DFT results

CsTbS2 (P63/mmc); rev-vdW-DF2; heat of formation -2.0 eV atom⁻¹
AgCd2AlO4 (I-42m); r²SCAN; heat of formation -1.6 eV atom⁻¹
Bi4SnTe7 (P-3m1); optB86b-vdW; heat of formation -0.2 eV atom⁻¹ [experiment: formation enthalpy = -255.8 kJ/mol (298 K, EMF)]
YAuTe2 (Cm); r2SCAN+rVV10; heat of formation -1.0 eV atom⁻¹
Sc2SiSe (Cmcm); r2SCAN+rVV10; heat of formation -1.4 eV atom⁻¹
Sr15PbIn16O40 (P1); r2SCANh; heat of formation -2.3 eV atom⁻¹
MgCdSn2(SO4)6 (R3); r2SCANh; heat of formation -1.6 eV atom⁻¹
Ce2Rh6Be (Fm-3m); r²SCAN; heat of formation -0.7 eV atom⁻¹
BaPt2O6 (P-31m); r²SCAN; heat of formation -1.2 eV atom⁻¹
Zr2Si3 (Fmmm); r²SCAN; heat of formation -0.7 eV atom⁻¹
CaCd15Zn8Se16S8 (P1); HSEsol; heat of formation -0.8 eV atom⁻¹
mu-Ta7Fe6; r²SCAN; heat of formation -0.1 eV atom⁻¹
Cu3ZrSe3 (R-3); r2SCAN+rVV10; heat of formation -0.6 eV atom⁻¹
AgCuCdSiS4 (Pc); r²SCAN; heat of formation -0.6 eV atom⁻¹
Zr12V12BC17 (C2/m), treated as non-magnetic; r²SCAN; heat of formation -0.8 eV atom⁻¹
Tb2MgPd2 (P4/mbm); r²SCAN; heat of formation -0.8 eV atom⁻¹
Pd4Ag7Au (P-1); r2SCAN+rVV10; heat of formation -0.1 eV atom⁻¹
Hf5NbN6 (C2/m); r²SCAN; heat of formation -1.8 eV atom⁻¹
GdZnGaGe2 (P3m1); r²SCAN; heat of formation -0.5 eV atom⁻¹
AsTeSe4 (C2/m); r2SCAN+D4; heat of formation 0.0 eV atom⁻¹
Na2NiSiO4 (Pc); r2SCAN+U; heat of formation -2.2 eV atom⁻¹
Hf15Ti16MnAl16 (P-3m1), no spin; r²SCAN; heat of formation -0.3 eV atom⁻¹
Zn2TeS (I-42d); r²SCAN; heat of formation -0.7 eV atom⁻¹
Bi7FeAl8(BO3)16 (C2); r²SCAN; heat of formation -2.4 eV atom⁻¹
Ti3InB (Pm-3m); r²SCAN; heat of formation -0.5 eV atom⁻¹
Zr5Pt3 (P63/mcm); r²SCAN; heat of formation -0.9 eV atom⁻¹
Sr4Nb5O15 (C2/c); r²SCAN; heat of formation -3.1 eV atom⁻¹
V64Al31GeC32 (P-6m2); r²SCAN; heat of formation -0.6 eV atom⁻¹
Ag40Au15Al (P1); PBEsol; heat of formation 0.0 eV atom⁻¹
Al31RhO48 (R3); r²SCAN; heat of formation -3.2 eV atom⁻¹
CeCu4Ga (Cmmm); r²SCAN; heat of formation -0.3 eV atom⁻¹
Ca3Ni6Sb4As2 (Immm); r²SCAN; heat of formation -0.6 eV atom⁻¹